{"formula": "hydroxylated monoclinic ZrO2(-111) surface (4.5 bridging OH/nm²)", "case": "C atom (bonded to 3 H and Ga; C-Ga 1.98 Å) of intact adsorbed GaMe3, adsorbate coverage of 0.75 per nm²", "xc": "r2SCAN ΔSCF on r2SCAN+rVV10 geometries", "remark": "its lab check passed, but had no case like this; a bond of the surface opens", "C 1s BE (vs. E_vac of the adsorbate-free surface, one-point calibration to experiment) [eV]": 287.86}
{"formula": "TMS-silylated amorphous SiO2 with 2.1 O-SiMe3 and 2.1 OH per nm²", "case": "C atom (in C5H9N2, which has no bond to the surface; bonded to 3 H and N; C-N 1.45 Å) of reacted 1,3-dimethylimidazol-2-ylidene (turned into C5H9N2 (with H from the slab, with no bond to the surface)), adsorbate coverage of 0.69 per nm²", "xc": "r2SCAN ΔSCF on r2SCAN+rVV10 geometries", "remark": "its lab check passed, but had no case like this; one small patch, and a learned potential made the glass; the surface is metastable, as it has a lower form; other products may be lower", "C 1s BE (vs. E_vac of the adsorbate-free surface, one-point calibration to experiment) [eV]": 292.35}
{"formula": "pristine (10-10) facet of β-phase Si3N4", "case": "C atom (in C6H17HfN3; bonded to 3 H and N; 3.3 Å above the adsorbate-free surface's top heavy atom; one of 2 alike) of reacted Hf(NMe2)4 (split into C6H17HfN3 (on N and Si), H (on N) and C2H6N (on Si)), adsorbate coverage of 0.76 per nm²", "xc": "r2SCAN ΔSCF on r2SCAN+rVV10 geometries", "remark": "its lab check passed, but had no case like this; other products may be lower", "C 1s BE (vs. E_vac of the adsorbate-free surface, one-point calibration to experiment) [eV]": 291.56}
{"formula": "surface-hydroxylated m-HfO2(-111) (2.3 OH_t and 2.3 OH_br per nm²)", "case": "C atom (in C7H12NOZr; bonded to H, 2 C and Zr; one of 5 alike) of the adsorbed product of the step O-Zr(C5H5)(NMe2)2* + H2O → O-Zr(C5H5)(NMe2)(OH)* + HNMe2 (earlier: ZrCp(NMe2)3 binds at O-H and loses NMe2 as HNMe2), adsorbate coverage of 0.76 per nm²", "xc": "PBEsol ΔSCF on r2SCAN+rVV10 geometries", "remark": "its lab check passed, but had no case like this; the product may have lower forms", "C 1s BE (vs. E_vac of the adsorbate-free surface, one-point calibration to experiment) [eV]": 289.93}
{"formula": "hydroxylated alpha-phase Al2O3 (0001) with 15.3 × 10¹⁴ bridging OH groups per cm²", "case": "C atom (in a molecule with no bond to the surface; bonded to 3 H and C; one of 2 alike) of intact adsorbed 3-hexyne, adsorbate coverage of 0.73 per nm²", "xc": "HSE06 ΔSCF on r2SCAN+rVV10 geometries", "C 1s BE (vs. E_vac of the adsorbate-free surface, one-point calibration to experiment) [eV]": 289.66}